r2SCAN predicts that elpasolite-type K₂LiFeF₆ (111) (alternate slab termination) (remark: may be polar) has a surface energy of 0.97 J/m².

r2SCAN+rVV10 gives CaSnTe₂ (calcium tin telluride) (space group C2/c, monoclinic) a shear modulus of 26 GPa and a Young's modulus of 66 GPa.

r2SCAN+rVV10 predicts that Ca₂ZrNbO₆ (calcium zirconium niobium oxide) (space group P2₁/c, monoclinic) has a volume of 12.5 Å³ per atom.

r2SCAN gives Hf₂B₂N (space group R3̄m, rhombohedral) a mean linear thermal expansion at 300 K in the full quasi-harmonic approximation by r2SCAN of 5.9 10⁻⁶/K, a share of the positive part of the expansion at 300 K that modes with a negative Grüneisen parameter cancel, by r2SCAN of 0.00 %, a lowest thermal expansion in any direction at 300 K by r2SCAN of 5.5 10⁻⁶/K and a highest thermal expansion in any direction at 300 K by r2SCAN of 6.1 10⁻⁶/K.

r2SCAN gives CuAlSi₂As₄ (space group I4̄, tetragonal) (temperature: 300) a lattice thermal conductivity in its best direction at 300 K by the Boltzmann equation in r2SCAN of 32.26 W/(m K), a mean lattice thermal conductivity with one isotope of each element at 300 K by the Boltzmann equation in r2SCAN of 31.50 W/(m K), a share of the heat-carrying phonons' scattering that is by four-phonon collisions at 300 K by the Boltzmann equation in r2SCAN of 11.5 %, a free path beyond which half of the heat is carried at 300 K by the Boltzmann equation in r2SCAN of 359.9 nm, a lattice thermal conductivity along a at 300 K by the Boltzmann equation in r2SCAN of 32.26 W/(m K) and a lattice thermal conductivity along b at 300 K by the Boltzmann equation in r2SCAN of 32.26 W/(m K).

the Boltzmann equation for a metal (on r2SCAN's electron-phonon coupling, with PBEsol's spin-orbit correction) predicts that antifluorite diiridium phosphide (spin-orbit: if heavy) has a phonon-limited resistivity at 300 K of 5.66 μΩ cm, a phonon-limited resistivity at 300 K along the best direction in r2SCAN, with any correction for spin-orbit coupling of 5.66 μΩ cm, a ratio of the highest to the lowest resistivity by direction in r2SCAN, with any correction for spin-orbit coupling of 1.00, a mean free path of electrons at 300 K in r2SCAN, with any correction for spin-orbit coupling of 17.1 nm, a Drude lifetime of the electrons at 300 K in r2SCAN, with any correction for spin-orbit coupling of 16.1 fs and a resistivity at 300 K of a square wire 8 nm wide in r2SCAN, with any correction for spin-orbit coupling of 16.5 μΩ cm.

r2SCAN predicts that Ta₅B₁₂ (tantalum boride) (space group R3̄m, rhombohedral) has a formation energy of -0.71 eV per atom.

strained cells' stresses (r2SCAN+rVV10) gives TlLaSe₂ (thallium lanthanum selenide) (space group R3̄m, rhombohedral) (temperature: 600, bands: hse06, carriers: holes, doping: 19) a longitudinal modulus, as AMSET was given it of 70 GPa.

PBEsol gives TiV3O (space group P4/mmm) a bulk modulus of 220 GPa.

r2SCAN predicts that MgHfV2N4 (space group P-3m1) has a density of 7.76 g/cm³, an energy above competing phases of 207 meV/atom and a cohesive energy of 5.88 eV/atom.

r2SCAN gives Mg₈Cu₂AgIn₃ intermetallic (space group Cmmm, orthorhombic) a shear modulus of 22 GPa and a Young's modulus of 57 GPa.

r2SCAN+rVV10 gives BiInO2 (space group R-3m) a shear modulus of 41 GPa and a Young's modulus of 112 GPa.

r2SCAN gives AgGaGe₂P₄ (211) (space group I4̄2m, tetragonal) a surface energy of 0.69 J/m².

LDA predicts that BN (space group F-43m) has a largest longitudinal piezoelectric stress coefficient of 0.83 C/m², a largest longitudinal piezoelectric strain coefficient of 0.9 pC/N, a largest longitudinal piezoelectric voltage coefficient of 14.4 mV m/N, a largest piezoelectric shear coefficient of 1.5 pC/N, a hydrostatic piezoelectric coefficient of 0.0 pC/N and a largest coupling of a longitudinal thickness vibration of 1.1 %.

PBEsol predicts that AgZn2Al (space group R-3m) has a density of 7.21 g/cm³, an energy above competing phases of 39 meV/atom and a states at Fermi level of 0.27 per eV per atom.

r2SCAN predicts that BaMgTe2O6 (space group Cmcm) has a magnetic moment of 0.00 μB per atom.